First-principles data

[HSE06 on r2SCAN geometries] amorphous In-Ga-O with In:Ga = 1:2, O atom (bonded to 1 In and 2 Ga at 1.81 to 2.18 Å), no defects, quench #2 (remark: such values missed their lab check; a learned potential made the glass): quadrupole coupling C_Q of ¹⁷O = 6.10 MHz
[r2SCAN] amorphous mixed oxide of indium, gallium and zinc in the atomic proportions 4:1:1, O atom (bonded to 2 In, 1 Ga and 1 Zn; 2.94 Å from the defect) at interstitial H (charge +1; as a hydroxyl; nearest metals In at 2.7 Å, Ga at 2.7 Å, In at 2.7 Å, In at 2.8 Å and In at 2.9 Å) (remark: such values missed their lab check; a learned potential made the glass): quadrupole coupling C_Q of ¹⁷O = 3.19 MHz, field-gradient asymmetry η = 0.79
[r2SCAN] a-InGaZnO₄ (low density, 4.75 g/cc), O atom (bonded to 3 In and 1 Zn; 3.89 Å from the defect) at an O vacancy holding one H (charge -1; as H on metal; the missing O was bonded to 1 In, 1 Ga and 2 Zn; nearest metals Zn at 1.7 Å, Ga at 2.0 Å, Zn at 2.3 Å, In at 2.5 Å and Zn at 3.2 Å) (remark: such values missed their lab check; a learned potential made the glass; it may ionize in a larger cell; metals trap two of the electrons, and in HSE06 such forms are almost never as stable as charge +1): quadrupole coupling C_Q of ¹⁷O = 3.94 MHz, field-gradient asymmetry η = 0.86
[LAK on r2SCAN geometries] amorphous In-Zn oxide (In:Zn = 2:1), O atom (bonded to 3 In; 2.91 Å from the defect) at an O vacancy holding one H (charge -1; as H on metal; the missing O was bonded to 3 In; nearest metals In at 1.5 Å, In at 2.1 Å, In at 2.4 Å, Zn at 2.4 Å and In at 3.6 Å) (remark: such values missed their lab check; a learned potential made the glass; it may ionize in a larger cell; metals trap two of the electrons, and in HSE06 such forms are almost never as stable as charge +1; includes a lasting rearrangement of the glass): quadrupole coupling C_Q of ¹⁷O = 4.99 MHz
[r2SCAN] amorphous In-Ga-Zn oxide (In:Ga:Zn = 1:1:2), O atom (bonded to 1 In, 1 Ga and 2 Zn; 2.84 Å from the defect) at an O vacancy holding one H (charge +1; as H on metal; the missing O was bonded to 1 Ga and 2 Zn; nearest metals Ga at 1.8 Å, Zn at 2.0 Å, Zn at 2.5 Å, Zn at 3.5 Å and Zn at 3.7 Å) (remark: such values missed their lab check; a learned potential made the glass): quadrupole coupling C_Q of ¹⁷O = -3.08 MHz, field-gradient asymmetry η = 0.17
[LAK on r2SCAN geometries] amorphous mixed oxide of indium, gallium and zinc in the atomic proportions 1:3:2, O atom (bonded to 1 In, 1 Ga and 1 Zn; 3.01 Å from the defect) at an O vacancy (charge 0; the missing O was bonded to 2 Ga and 1 Zn; nearest metals Ga at 1.6 Å, Ga at 1.7 Å, Zn at 1.8 Å, Ga at 3.7 Å and Zn at 3.9 Å) (remark: such values missed their lab check; a learned potential made the glass): quadrupole coupling C_Q of ¹⁷O = 4.90 MHz
[LAK on r2SCAN geometries] amorphous Ga-Zn-O with Ga:Zn = 1:5, O atom (bonded to 4 Zn; 3.23 Å from the defect) at an O vacancy (charge +2; the missing O was bonded to 1 Ga and 3 Zn; nearest metals Zn at 2.3 Å, Zn at 2.4 Å, Ga at 2.7 Å, Zn at 2.7 Å and Zn at 3.2 Å) (remark: such values missed their lab check; a learned potential made the glass): quadrupole coupling C_Q of ¹⁷O = 2.08 MHz
[LAK on r2SCAN geometries] amorphous In-Ga-Zn oxide (In:Ga:Zn = 1:3:6), O atom (bonded to 2 In and 2 Zn; 3.04 Å from the defect) at an O vacancy (charge 0; the missing O was bonded to 4 Zn; nearest metals Zn at 1.6 Å, Zn at 1.7 Å, Zn at 1.8 Å, Zn at 1.9 Å and Zn at 2.7 Å) (remark: such values missed their lab check; a learned potential made the glass): quadrupole coupling C_Q of ¹⁷O = 1.54 MHz
[LAK on r2SCAN geometries] amorphous mixed oxide of indium, gallium and zinc in the atomic proportions 2:3:1, O atom (bonded to 2 In and 1 Ga; 3.19 Å from the defect) at an O vacancy holding one H (charge -1; as H on metal; the missing O was bonded to 2 In, 1 Ga and 1 Zn; nearest metals In at 1.5 Å, In at 1.8 Å, In at 2.6 Å, In at 2.8 Å and Ga at 3.4 Å) (remark: such values missed their lab check; a learned potential made the glass; metals trap two of the electrons, and in HSE06 such forms are almost never as stable as charge +1): quadrupole coupling C_Q of ¹⁷O = 5.51 MHz
[r2SCAN with semicore states] amorphous mixed oxide of indium, gallium and zinc in the atomic proportions 2:1:1, O atom (bonded to 2 In, 1 Ga and 1 Zn at 1.96 to 2.18 Å), no defects, quench #6 (remark: such values missed their lab check; a learned potential made the glass): quadrupole coupling C_Q of ¹⁷O = 1.60 MHz
[r2SCAN with semicore states] amorphous In-Zn oxide (In:Zn = 1:1), O atom (bonded to 3 In and 1 Zn at 2.13 to 2.24 Å), defect-free, quenched sample 3 (remark: such values missed their lab check; a learned potential made the glass): quadrupole coupling C_Q of ¹⁷O = -1.91 MHz
[LAK on r2SCAN geometries] amorphous mixed oxide of indium, gallium and zinc in the atomic proportions 3:1:1, O atom (bonded to 2 In and 1 Ga; to 3 In and 1 Ga without the defect; 2.33 Å from the defect) at an O vacancy (charge 0; the missing O was bonded to 2 In and 1 Ga; nearest metals Ga at 1.6 Å, In at 1.9 Å, In at 2.6 Å, In at 3.5 Å and In at 3.7 Å) (remark: such values missed their lab check; a learned potential made the glass; it may ionize in a larger cell): quadrupole coupling C_Q of ¹⁷O = 3.63 MHz
[r2SCAN] amorphous In-Ga-Zn oxide (In:Ga:Zn = 5:1:6), O atom (bonded to 3 In and 1 Zn; 2.94 Å from the defect) at interstitial H (charge -1; as a hydroxyl; nearest metals Zn at 2.4 Å, Zn at 2.5 Å, In at 2.7 Å, Zn at 2.9 Å and Zn at 3.3 Å) (remark: such values missed their lab check; a learned potential made the glass; it may ionize in a larger cell; metals trap two of the electrons, and in HSE06 such forms are almost never as stable as charge +1): quadrupole coupling C_Q of ¹⁷O = -2.39 MHz, field-gradient asymmetry η = 0.77
[LAK on r2SCAN geometries] amorphous mixed oxide of indium, gallium and zinc in the atomic proportions 4:2:3, O atom (bonded to 2 In and 2 Zn; 3.38 Å from the defect) at interstitial H (charge -1; as H on metal; nearest metals In at 1.8 Å, In at 2.1 Å, Zn at 2.5 Å, Ga at 2.5 Å and Zn at 3.2 Å) (remark: such values missed their lab check; a learned potential made the glass; usually not the lowest form at this charge): quadrupole coupling C_Q of ¹⁷O = 3.44 MHz
[LAK on r2SCAN geometries] amorphous In-Ga-Zn oxide (In:Ga:Zn = 5:1:3), O atom (bonded to 1 In, 1 Ga and 1 Zn; 3.51 Å from the defect) at an O vacancy (charge 0; the missing O was bonded to 4 In; nearest metals In at 1.8 Å, In at 2.2 Å, In at 2.3 Å, In at 2.5 Å and In at 3.7 Å) (remark: such values missed their lab check; a learned potential made the glass): quadrupole coupling C_Q of ¹⁷O = 4.81 MHz
[HSE06 on r2SCAN geometries] amorphous In₂O₃ (a-In₂O₃), O atom (bonded to 4 In; 3.18 Å from the defect) at an O vacancy (charge 0; the missing O was bonded to 3 In; nearest metals In at 1.5 Å, In at 2.0 Å, In at 2.3 Å, In at 3.4 Å and In at 3.6 Å) (remark: such values missed their lab check; a learned potential made the glass; it may ionize in a larger cell): quadrupole coupling C_Q of ¹⁷O = -2.15 MHz
[LAK on r2SCAN geometries] amorphous In-Ga-Zn oxide (In:Ga:Zn = 2:2:1), O atom (bonded to 2 In, 1 Ga and 1 Zn; 3.40 Å from the defect) at interstitial H (charge -1; as a hydroxyl; nearest metals In at 2.5 Å, Zn at 2.5 Å, In at 2.9 Å, Zn at 3.0 Å and In at 3.2 Å) (remark: such values missed their lab check; a learned potential made the glass; metals trap two of the electrons, and in HSE06 such forms are almost never as stable as charge +1; includes a lasting rearrangement of the glass; the sign means little, as η is near 1): quadrupole coupling C_Q of ¹⁷O = 2.95 MHz
[r2SCAN] amorphous mixed oxide of indium, gallium and zinc in the atomic proportions 10:1:1, O atom (bonded to 3 In; 3.08 Å from the defect) at an O vacancy holding two H (charge +2; as one H on metal and a hydroxyl; the missing O was bonded to 3 In and 1 Zn; nearest metals In at 1.9 Å, In at 2.3 Å, Zn at 2.6 Å, In at 2.8 Å and In at 3.4 Å) (remark: such values missed their lab check; a learned potential made the glass): quadrupole coupling C_Q of ¹⁷O = 4.67 MHz, field-gradient asymmetry η = 0.30
[r2SCAN] amorphous Ga₂O₃ (a-Ga₂O₃), O atom (bonded to 3 Ga at 1.80 to 1.96 Å), no defects, quench #2 (remark: such values missed their lab check; a learned potential made the glass): quadrupole coupling C_Q of ¹⁷O = 4.98 MHz, field-gradient asymmetry η = 0.59
[r2SCAN with semicore states] amorphous In-Ga-O with In:Ga = 1:5, O atom (bonded to 2 In and 1 Ga at 1.85 to 2.24 Å), no defects, quench #2 (remark: such values missed their lab check; a learned potential made the glass): quadrupole coupling C_Q of ¹⁷O = 4.77 MHz
[r2SCAN with semicore states] amorphous mixed oxide of indium, gallium and zinc in the atomic proportions 3:1:2, O atom (bonded to 3 In at 1.99 to 2.19 Å), no defects, quench #4 (remark: such values missed their lab check; a learned potential made the glass): quadrupole coupling C_Q of ¹⁷O = -5.13 MHz
[r2SCAN] amorphous In-Zn-O with In:Zn = 5:1, O atom (bonded to 3 In and 1 Zn; 2.90 Å from the defect) at interstitial H (charge -1; as a hydroxyl; nearest metals Zn at 2.4 Å, Zn at 2.5 Å, In at 2.7 Å, In at 2.7 Å and In at 3.5 Å) (remark: such values missed their lab check; a learned potential made the glass; it may ionize in a larger cell; metals trap two of the electrons, and in HSE06 such forms are almost never as stable as charge +1; includes a lasting rearrangement of the glass): quadrupole coupling C_Q of ¹⁷O = -1.53 MHz, field-gradient asymmetry η = 0.35
[r2SCAN with semicore states] amorphous mixed oxide of indium, gallium and zinc in the atomic proportions 1:4:1, O atom (bonded to 1 Ga and 3 Zn at 1.86 to 2.19 Å), no defects, quench #2 (remark: such values missed their lab check; a learned potential made the glass): quadrupole coupling C_Q of ¹⁷O = 3.66 MHz
[LAK on r2SCAN geometries] amorphous Ga-Zn-O with Ga:Zn = 1:2, O atom (bonded to 1 Ga and 2 Zn; 3.21 Å from the defect) at an O vacancy (charge +2; the missing O was bonded to 1 Ga and 2 Zn; nearest metals Zn at 2.5 Å, Zn at 2.5 Å, Ga at 2.9 Å, Ga at 3.1 Å and Ga at 3.4 Å) (remark: such values missed their lab check; a learned potential made the glass; includes a lasting rearrangement of the glass): quadrupole coupling C_Q of ¹⁷O = -4.54 MHz
[r2SCAN with semicore states] amorphous Ga-Zn-O with Ga:Zn = 2:1, O atom (bonded to 3 Ga at 1.83 to 2.03 Å), no defects, quench #1 (remark: such values missed their lab check; a learned potential made the glass): quadrupole coupling C_Q of ¹⁷O = 5.92 MHz
[r2SCAN with semicore states] amorphous In-Ga-O with In:Ga = 3:1, O atom (bonded to 2 In and 1 Ga at 1.82 to 2.10 Å), no defects, quench #2 (remark: such values missed their lab check; a learned potential made the glass): quadrupole coupling C_Q of ¹⁷O = 4.68 MHz
[LAK on r2SCAN geometries] amorphous Ga-Zn-O with Ga:Zn = 1:1, O atom (bonded to 1 Ga and 2 Zn; 3.49 Å from the defect) at interstitial H (charge +1; as a hydroxyl; nearest metals Zn at 2.3 Å, Zn at 2.4 Å, Zn at 2.5 Å, Zn at 2.8 Å and Zn at 3.2 Å) (remark: such values missed their lab check; a learned potential made the glass): quadrupole coupling C_Q of ¹⁷O = -4.17 MHz
[LAK on r2SCAN geometries] amorphous In-Ga-O with In:Ga = 1:1, O atom (bonded to 3 Ga; 2.53 Å from the defect) at an O vacancy holding two H (charge +2; as one H on metal and a hydroxyl; the missing O was bonded to 1 In and 2 Ga; nearest metals Ga at 1.6 Å, In at 2.1 Å, Ga at 2.7 Å, Ga at 3.0 Å and In at 3.2 Å) (remark: such values missed their lab check; a learned potential made the glass): quadrupole coupling C_Q of ¹⁷O = 4.29 MHz